Computed values

PBEsol on r²SCAN+rVV10 geometries predicts that a substrate-free Hf0.5Zr0.5O2 film with a thickness of 3 cation layers, cut parallel to the (111) plane of the polar Pca21 crystal (polar axis along c, alternating Hf and Zr planes, 1 OH⁻ adsorbed on the positive surface and 1 H⁺ on the negative surface per 45 Å² cell) (remark: not checked against measurements) has a surface energy (mean of both faces, relative to the crystal and free H2O at 0 K) of 0.97 J/m², an energy relative to the bulk monoclinic (P21/c) phase and free H2O at 0 K of 513.2 meV per cation, an energy of the crystal that it was cut from relative to the bulk monoclinic (P21/c) phase of 55.2 meV per cation and an energy change from the bare film (per pair of charges put on the faces, taking up H2O, negative if favorable) of -1.777 eV.

r²SCAN on r²SCAN+rVV10 geometries predicts that a substrate-free HfO2 film with a thickness of 8 cation layers, cut parallel to the (101) plane of the polar Pca21 crystal (polarization axis c, -3% applied biaxial strain, 1 OH⁻ bound to the positively poled surface and as many H⁺ to the negatively poled one per 34 Å² cell) (remark: not checked against measurements) has a surface energy (mean of both faces, relative to the equally strained crystal and free H2O at 0 K) of 1.21 J/m², an energy relative to the bulk monoclinic (P21/c) phase without strain and free H2O at 0 K of 481.2 meV per cation and an energy of the equally strained crystal that it was cut from relative to the bulk monoclinic (P21/c) phase without strain of 157.5 meV per cation.

LDA on r²SCAN+rVV10 geometries gives a substrate-free ZrO2 film with a thickness of 8 cation layers, cut parallel to the (110) plane of the polar Pca21 crystal (c as the polar axis, biaxial strain of +1.5%, no adsorbates) (remark: not checked against measurements) a surface energy (mean of both faces, relative to the equally strained crystal) of 1.65 J/m², an energy relative to the bulk monoclinic (P21/c) phase without strain of 575.7 meV per cation, an energy of the equally strained crystal that it was cut from relative to the bulk monoclinic (P21/c) phase without strain of 84.0 meV per cation and a magnitude of the difference between its faces' vacuum levels of 0.00 eV.